Formula & System & Functional & Remark & Result \\
\hline
S on N's site with added H near the interface of SiO2 on the polar faces of GaN & 3.9 Å into the GaN from its (0001) gallium-face interface with SiO$_{2}$ (interface 1) & TASK & one site in one model; the same calculation in HSE06 missed its lab check & ε(+2/0) − E$_{VBM}$, GaN 2.18 eV \\
C on N's site with added H near the interface of Al2O3 on GaN(0001) & 1.5 Å into the GaN from its (0001) gallium-face interface with Al$_{2}$O$_{3}$ (interface 1) & HISS & one site in one model; includes a wider rearrangement of the stack; its depth differs with its charge; the same calculation in HSE06 missed its lab check & ε(+4/0) − E$_{VBM}$, GaN 0.91 eV \\